DFT results

We ran HSE06 on orthorhombic NaBiI₄O₁₂ (P2₁2₁2) and found that its computed Eg^dir is 4.20 eV and its computed band gap with SOC is 3.67 eV. When trigonal PdTeSe (P3m1) is calculated with r2SCAN, the heat of formation is -0.32 eV/atom. When trigonal MgGe₂As₂S₂ (P3̄m1) is calculated with r²SCAN+rVV10, the density ρ is 4.06 g/cm3 and the E_coh per atom is 3.78 eV/atom. When rhombohedral Sn₂NaP₂ (R3̄m) is calculated with r2SCAN, the magnetic moment is 0.00 μB/atom.